compound  case  theory  remark  result
acetylacetone (enol) adsorbed on Ge(111), with one Cl on each top Ge atom  molecularly adsorbed at 0.80 per nm²  rev-vdW-DF2//r2SCAN+rVV10  not checked against measurements  E_slab+ads − E_slab − E_ads,free -0.37 eV
hydroxyl-covered hexagonal La2O3(0001) bearing 10.0 OH groups per square nanometer  Cl atom (in Cl5Si2; bonded to Si) of the adsorbed product of the step O-H* + Si2Cl6 → O-Si(SiCl3)Cl2* + HCl (SiCl3 = trichlorosilyl), θ = 0.83 nm⁻²  r2SCAN ΔSCF on r2SCAN+rVV10 geometries  not checked against measurements; one of several forms of this termination; the surface is metastable, as it has a lower form; the product may have lower forms  initial-state component of the Cl 2p3/2 binding energy shift with respect to Cl bound to Si in gaseous Si2Cl6 -3.47 eV
(001)-oriented Si with an otherwise H-saturated 2×1 surface reconstruction  reaction Ge2H5* + H* → GeH2* + GeH4(g) (elimination from an adsorbed fragment; the group's GeH3 leaves with the other site's H, and its Ge atom bonds to that site) at the two atoms of one dimer (Si-Ge2H5 and Si-H), periodic cell with a 2.36 nm² cross section  r2SCAN+rVV10  not checked against measurements; a higher saddle may lie on the way; the saddle covers only part of the step  activation energy 2.60 eV
In-Zn-O in the amorphous phase (In:Zn at. ratio 1:2)  Zn atom (bonded to 4 O; to 5 O without the defect; 2.44 Å from the defect) at an O vacancy (charge 0; the missing O was bonded to 2 In and 2 Zn; nearest metals In at 1.7 Å, Zn at 2.1 Å, Zn at 2.4 Å, In at 2.6 Å and Zn at 3.2 Å)  r2SCAN meta-GGA  not checked against measurements; a learned potential made the glass; it may ionize in a larger cell; with the core hole its sign may differ  initial-state Zn 1s core-level binding energy shift relative to the Zn average in the defect-free film 0.40 eV; ΔE_B(Zn 1s, initial state) with respect to the same site in the defect-free cell 0.58 eV
diamond (Fd-3m) with 0.781% of the C atoms replaced by As (1.4×10²¹ cm⁻³)  neutral dopants arranged periodically, cell fixed to the undoped r2SCAN cell  r2SCAN meta-GGA  -  average relative change in lattice parameter for an unconstrained cell 0.562 %; dopant lattice expansion coefficient β = (Δa/a)/N 4.05 Å^3
GaN(10-10) with one F on each top Ga and one H on each top N, after 3.0 N per nm² are each replaced by 3 F  lateral cell area of 0.99 nm²  rev-vdW-DF2//r2SCAN+rVV10  a rebuilt layer, which a real surface needn't reach  E_vac(modified) − E_vac(unmodified), each relative to the potential deep in the slab 0.41 eV
sp²-hybridized amorphous BN  reaction B-N + HCl → B-Cl + H-N of one molecule with one B-N bond, attack at the B of one BN3 unit, 1.46 Å bond taken as typical, leaving N shared by 3 B at 121° and 129° to this bond  r2SCAN on r2SCAN+rVV10 geometries  the same calculation in r2SCAN+rVV10 missed its lab check on reaction energies; the glass is a bond-switching model; the molecule splits at another bond first  ΔE_rxn (vs. free molecule + empty glass, negative = favourable) 0.41 eV
Si vacancy near the interface of HfO2/SiO2 on (110)-oriented Si  0.8 Å into the Si from interface 1, the upper (110) face of Si against SiO2, at a site bonded to 1 O + 3 Si, Fermi level at the VBM of Si, against Si  r2SCAN meta-GGA  one site in one model; includes a wider rearrangement of the stack; not checked against measurements  formation energy (q = +1) 2.44 eV; formation energy (q = 0) 1.84 eV; formation energy (q = -2) 4.13 eV